low-density amorphous InGaZnO$_{4}$ (5.24 g/cm³), O atom (neighbours Zn at 1.94 Å (which has 4 O), Zn at 2.05 Å (4 O), In at 2.11 Å (4 O), In at 2.41 Å (6 O)), defect-free, quenched sample 4, 1 eV broadening, energy scale calibrated to ZnO's measured peak by LAK with a full core hole on r2SCAN geometries (remark: such values missed their lab check; a learned potential made the glass) -> O K-edge absorption onset at a cross section of 0.25 Mb 531.64 eV, O K-edge XAS centroid (528–548 eV) 538.04 eV, O K-edge NEXAFS peak position (1st of 3) 534.1 eV, position of the 2nd of 3 oxygen K-edge absorption peaks 535.9 eV, O K-edge absorption peak energy (3rd of 3 peaks) 543.1 eV
amorphous Ga2O3, O atom (of a hydroxyl; neighbours Ga at 1.84 Å (which has 4 O), Ga at 1.87 Å (5 O); H at 1.006 Å; 1.01 Å from the defect) at interstitial H (charge +1; as a hydroxyl; nearest metals Ga at 2.3 Å, Ga at 2.4 Å, Ga at 2.4 Å, Ga at 2.8 Å and Ga at 3.0 Å), 1 eV broadening, energy scale calibrated to ZnO's measured peak by r2SCAN with a full core hole (remark: such values missed their lab check; a learned potential made the glass) -> O K-edge absorption onset at a cross section of 0.25 Mb 534.29 eV, O K-edge XAS centroid (528–548 eV) 540.04 eV, O K-edge NEXAFS peak position (1st of 2) 537.5 eV, position of the 2nd of 2 oxygen K-edge absorption peaks 540.3 eV